According to HSE06, O_N-B_Si in sinoite (Si2N2O) (charge -1, spin 1/2, about C1 symmetry, nucleus: B with 1 O at 1.44 Å, 2 N at 1.54 Å and 1 Si at 2.27 Å, part of the defect and with the most spin) (remark: this charge is never the stable one; in a test radical the isotropic part was over 25% off the all-electron value) has an isotropic hyperfine parameter a for ¹¹B of 127 MHz and an axial part b of the boron-11 hyperfine tensor (where A∥ = a + 2b) of 33.5 MHz.

At the ωB97M-V/C-PCM//B3LYP-D4 level, the aqueous reaction of water with the WO3 model cluster WO2(OH)-OWO2OH that breaks the W–O bond (hydrolysis pathway, in pure water, 2 extra water molecules treated explicitly) (remark: this method missed its lab check; in ωB97M-V/SMD it lies below a neighboring minimum, so is no barrier from that side; includes the metal's uptake of water; the metal may hold too few waters; forms with a further bridge, which can be much lower, were left out) shows a free energy barrier to W–O bond breaking measured from the isolated reactants at 25 °C of -38.5 kJ/mol.